DFT results

At the mBEEF level, CsB<sub>3</sub>S<sub>5</sub> [P1, triclinic] shows an electron effective mass m* of 1.27 mₑ. According to DFT (r2SCAN), ordered Cs<sub>0.75</sub>Rb<sub>1.25</sub>Te [Pm, monoclinic] has an electron effective mass m* of 0.29 mₑ. According to DFT (r2SCAN), CsMgAuSeS [C2/m] has an electron effective mass m* of 0.44 mₑ. According to DFT-PBEsol, BeZn<sub>2</sub>S<sub>3</sub> [Imm2, orthorhombic] has an electron effective mass m* of 0.22 mₑ. According to r²SCAN+SOC, ordered BaScAgSe<sub>0.5</sub>S<sub>2.5</sub> [Cm, monoclinic] has an electron effective mass m* of 0.56 mₑ. At the DFT (r2SCAN) level, NbOIBr<sub>2</sub> [C2, monoclinic] shows an electron effective mass m* of 3.75 mₑ. According to DFT (r2SCAN), GaSbO<sub>3</sub> [R3m, rhombohedral] has an electron effective mass m* of 0.36 mₑ. At the DFT-PBEsol level, TiSi<sub>3</sub>C<sub>4</sub> [R3m, rhombohedral] shows an electron effective mass m* of 0.88 mₑ. At the DFT (r2SCAN) level, NaCuC<sub>2</sub> [P4/mmm, tetragonal] shows an electron effective mass m* of 0.34 mₑ. At the DFT (r2SCAN) level, Rb<sub>4</sub>HCl<sub>3</sub> [Pm-3m, cubic] shows an electron effective mass m* of 0.75 mₑ. At the SG4 level, CsLiZrBr4Cl2 [C2] (remark: doubtful) shows an electron effective mass m* of 3.53 mₑ. According to DFT (r2SCAN), K<sub>3</sub>Ta<sub>2</sub>SbO<sub>9</sub> [P-3m1, trigonal] has an electron effective mass m* of 0.90 mₑ. According to DFT-PBEsol, Ca<sub>3</sub>MoO<sub>6</sub> [R-3, rhombohedral] has an electron effective mass m* of 1.67 mₑ. According to DFT-PBEsol, magnesium metasilicate [Ibam, orthorhombic] has an electron effective mass m* of 0.49 mₑ. At the DFT (r2SCAN) level, PbWO4 [Cmcm] (remark: doubtful) shows an electron effective mass m* of 0.64 mₑ. At the DFT-PBEsol level, CsIn<sub>4</sub>Br<sub>5</sub> [I4/m, tetragonal] shows an electron effective mass m* of 0.51 mₑ. At the mBEEF level, Sr2HfZrO6 [I4/m] shows an electron effective mass m* of 0.66 mₑ. At the DFT-PBEsol level, CsZnSb [P6<sub>3</sub>/mmc, hexagonal] (remark: doubtful) shows an electron effective mass m* of 0.05 mₑ. At the DFT-PBEsol level, Cd5STeSe3 [P1] shows an electron effective mass m* of 0.06 mₑ. According to r²SCAN+SOC, ordered Ba<sub>2</sub>Sn<sub>0.5</sub>Si<sub>0.5</sub>S<sub>4</sub> [Pm, monoclinic] has an electron effective mass m* of 0.77 mₑ. According to DFT (r2SCAN), YZnSbO [P4/nmm, tetragonal] has an electron effective mass m* of 0.89 mₑ. According to optB88-vdW, K<sub>2</sub>LiIrCl<sub>6</sub> [I4/m, tetragonal] has an electron effective mass m* of 1.20 mₑ. At the HSE06+D3(BJ) level, H2AlCl5 [P1] shows an electron effective mass m* of 0.48 mₑ. At the DFT-PBEsol level, H<sub>8</sub>PNF<sub>2</sub> [F-43m, cubic] shows an electron effective mass m* of 0.74 mₑ. According to rVV10, Hf2TiS3Se3 [P3m1] (remark: doubtful: the gap is so narrow that the bands may be inverted) has an electron effective mass m* of 0.99 mₑ. At the DFT (LDA) level, CaGa<sub>2</sub>Sb<sub>2</sub>O<sub>7</sub> [R32, rhombohedral] shows an electron effective mass m* of 0.85 mₑ. According to optB88-vdW, indium arsenate [Cmcm, orthorhombic] has an electron effective mass m* of 0.27 mₑ. According to DFT (r2SCAN), HgCd4SSe4 [Imm2] has an electron effective mass m* of 0.08 mₑ. At the DFT-PBEsol level, Sr3W2O9 [R-3m] shows an electron effective mass m* of 0.71 mₑ. According to DFT (r2SCAN), Ba<sub>3</sub>BeN<sub>2</sub>O [P4/mmm, tetragonal] has an electron effective mass m* of 0.53 mₑ. At the DFT-PBEsol level, ordered AlP<sub>0.25</sub>As<sub>0.5</sub>Sb<sub>0.25</sub> [I-4, tetragonal] (remark: doubtful) shows an electron effective mass m* of 0.28 mₑ. According to DFT-PBEsol, CdZnGa4O8 [R3m] has an electron effective mass m* of 0.20 mₑ.